Calculated properties

With r²SCAN, we obtain for a (120)-oriented LiSc4Ge4 surface (space group Pnma) a work function of 3.65 eV.

With r²SCAN, we obtain for Mg2Pd2Ga (space group C2/c) a root-mean-square Fermi velocity of 7.08 10⁵ m/s, a plasma frequency along a of 4.22 eV, a plasma frequency along b of 3.81 eV and a plasma frequency along c of 6.25 eV.

With r²SCAN, we obtain for Er5Ge3C (space group P63/mcm) a width of the hyperbolic range of photon energy of 0.00 eV, a chroma C* of 4, a lightness L* of 72, a redness a* of -3, a yellowness b* of -3 and a least plasma energy over polarisations of 1.20 eV.

With r²SCAN, we obtain for a (10-11)-oriented Sc3Rh4Zn surface (space group R-3m) a work function of 3.79 eV.